Calculated properties

compound & symmetry & case & theory & remark & formation enthalpy [eV] \\
\hline
MgIrRhAl & No. 216 & neutral V_Mg center, 32-atom cell, from the pure elements & DFT (LDA) & doubtful: it includes the strain energy of another functional's geometry & 3.4 \\
Ba₂ScPd₄Sn₃ & No. 115 & neutral Pd_Sn center (5-fold site), 30-atom cell, from the pure elements & DFT-r2SCAN & - & 1.3 \\
CsSrN9 & C2/c & neutral N vacancy (site 3 of 5), 44-atom cell, from the pure elements & DFT-HSE06 & - & 0.2 \\
Y₂MnNi₃Ga₄ & No. 115 & neutral V_Ni center (5-fold site), 30-atom cell, from the pure elements & DFT-r2SCAN & - & 0.9 \\
PbSn5Se6 & C2/m & neutral Sn vacancy (site 3 of 3), 36-atom cell, from the pure elements & DFT-HSE06 & doubtful: it includes the strain energy of another functional's geometry & 0.6 \\
ordered Mg₀.₅Hg₀.₅Se & No. 1 & neutral V_Se center (site 2 of 4), 32-atom cell, from the pure elements & PET-MAD-S 1.6+D3(BJ) (machine-learned potential) & - & 1.9 \\
Y₂Zn₆Ge₃ & No. 157 & neutral Geᵢ center, 33-atom cell, from the pure elements & MACE-MPA-0 (machine-learned potential) & - & 2.1 \\
Fr₂Tl₃I₅ & No. 12 & neutral V_Tl center (5-fold site), 30-atom cell, from the pure elements & r²SCAN+rVV10 & - & 1.9 \\
BaPtAl₆ & No. 123 & neutral V_Al center (5-fold site), 32-atom cell, from the pure elements & DFT (LDA) & doubtful: it includes the strain energy of another functional's geometry & 1.5 \\
Y₂PtZn₃ & No. 25 & neutral V_Zn center (next to 3 Zn), 24-atom cell, from the pure elements & r²SCAN+D3(BJ)-ATM & - & 1.6 \\
ordered W₀.₇₅Mo₀.₂₅S₀.₅Se₁.₅ & No. 187 & neutral Moᵢ center, 36-atom cell, from the pure elements & DFT-PBEsol & doubtful: it includes the strain energy of another functional's geometry & 3.1 \\
Ag4SnSe5 & I4/m & neutral Se-on-Ag antisite, 40-atom cell, from the pure elements & DFT-HSE06 & doubtful: it includes the strain energy of another functional's geometry & 0.7 \\
Sc₂Te₃ & No. 71 & neutral Fᵢ center, 45-atom cell, Te-rich & DFT-HSE06 & doubtful: it includes the strain energy of another functional's geometry & -2.2 \\
CaCO₃ & No. 2 & neutral Cᵢ center, 30-atom cell, from the pure elements & DFT (LDA) & doubtful: it includes the strain energy of another functional's geometry & 4.1 \\
ScPtPd₂ & No. 123 & neutral V_Sc center, 32-atom cell, from the pure elements & DFT-PBEsol & - & 5.3 \\
Sc₃Ag₃InSe₈ & No. 166 & neutral Scᵢ center, 30-atom cell, from the pure elements & DFT-HSE06 & doubtful: it includes the strain energy of another functional's geometry & -5.1 \\
Pd₅Ag₄Zn & No. 123 & neutral V_Pd center (site 3 of 3), 40-atom cell, from the pure elements & DFT-r2SCAN & - & 1.2 \\
PtNi₅Al₆ & No. 123 & neutral V_Ni center (site 3 of 3), 48-atom cell, from the pure elements & AM05 & doubtful: it includes the strain energy of another functional's geometry & 1.4 \\
Ca₂Pd₃Sn₂ & No. 160 & neutral V_Sn center (11-fold site), 28-atom cell, from the pure elements & DFT-PBEsol & - & 1.6 \\
Sn₂BiSb₃Te₈ & No. 8 & neutral V_Te center (site 6 of 8), 42-atom cell, from the pure elements & DFT (LDA) & doubtful: it includes the strain energy of another functional's geometry & 1.7 \\
YSc3In2N6 & P2/m & neutral Sc-on-In antisite, 24-atom cell, from the pure elements & DFT-PBEsol & - & -4.5 \\
Hf₃GeO₈ & No. 10 & neutral V_O center (site 4 of 4), 24-atom cell, from the pure elements & DFT-HSE06 & - & 7.0 \\
TaNb₇N₅ & No. 38 & neutral V_Nb center (site 3 of 4), 26-atom cell, from the pure elements & r²SCAN+SOC & doubtful: it includes the strain energy of another functional's geometry & 1.9 \\
VPtGa & I4mm & neutral Ga vacancy, 27-atom cell, from the pure elements & DFT-PBEsol & - & 1.5 \\
Hf₂PdH₂ & No. 139 & neutral V_Pd center, 25-atom cell, from the pure elements & DFT-PBEsol & - & 2.5 \\
Bi₂Sb₄S₂Te₇ & No. 156 & neutral V_Bi center (next to 6 Te), 45-atom cell, from the pure elements & mBEEF & doubtful: it includes the strain energy of another functional's geometry & 2.0 \\
InGa₅P₆ & No. 3 & neutral V_Ga center (site 1 of 3), 24-atom cell, from the pure elements & DFT (LDA) & doubtful: it includes the strain energy of another functional's geometry & 4.3 \\
WInO₄ & No. 65 & neutral V_W center, 24-atom cell, from the pure elements & PET-MAD-S 1.6 (machine-learned potential) & - & 7.0 \\
ScPdGa₄ & No. 11 & neutral Pd_Ga center (6-fold site), 24-atom cell, from the pure elements & DFT-HSE06 & doubtful: it includes the strain energy of another functional's geometry & -1.2 \\
Sc4SnN2S & P-6m2 & neutral N-on-S antisite, 32-atom cell, from the pure elements & DFT-PBEsol & - & 1.5 \\
Ni₉SiSb₂ & No. 123 & neutral Sb_Si center, 48-atom cell, from the pure elements & r²SCAN-L & doubtful: it includes the strain energy of another functional's geometry & 1.5 \\
Nb₄Cr₄CN₃ & No. 38 & neutral Oᵢ center, 24-atom cell, from the pure elements & DFT-HSE06 & doubtful: it includes the strain energy of another functional's geometry & 1.9 \\